{"compound": "Rb2CuAuCl6", "space_group": "I4/mmm", "method": "DFT-LDA", "mean electron mass [electron masses]": 0.48}
{"compound": "AgAu2VSe4 (silver gold vanadium selenide)", "space_group": "P-42m, no. 111", "method": "r2SCAN meta-GGA", "remark": "doubtful", "mean electron mass [electron masses]": 1.67}
{"compound": "ZnRe2O8 (zinc rhenium oxide)", "space_group": "P-3m1, no. 164", "method": "r²SCAN+D3(BJ)", "mean electron mass [electron masses]": 2.86}
{"compound": "CuTeSeCl", "space_group": "P21/c", "method": "rVV10", "mean electron mass [electron masses]": 0.50}
{"compound": "CaBi2F8", "space_group": "I4/mmm", "method": "r2SCAN meta-GGA", "mean electron mass [electron masses]": 0.53}
{"compound": "Pd3Zn2O8 (palladium zinc oxide)", "space_group": "C2/m, no. 12", "method": "HISS", "mean electron mass [electron masses]": 0.90}
{"compound": "Ge4SSe3", "space_group": "P21/m, no. 11", "system": "two-dimensional crystal, 3-layer-thick film", "method": "DFT-LDA", "mean electron mass [electron masses]": 0.19}
{"compound": "RbAg2AuSe2 (rubidium silver gold selenide)", "space_group": "C2/m, no. 12", "method": "GGA-PBEsol", "mean electron mass [electron masses]": 0.34}
{"compound": "Al4STe5", "space_group": "Cm, no. 8", "method": "OFR2", "mean electron mass [electron masses]": 0.38}
{"compound": "SSeSiSn2Te2", "space_group": "Cm, no. 8", "method": "HLE17", "mean electron mass [electron masses]": 0.47}
{"compound": "MoSeTe3W", "space_group": "Pmn21, no. 31", "system": "two-dimensional crystal, 2-layer-thick film", "method": "rVV10", "mean electron mass [electron masses]": 0.53}
{"compound": "In4TaNb3O16", "space_group": "C2", "method": "r2SCAN meta-GGA", "mean electron mass [electron masses]": 3.56}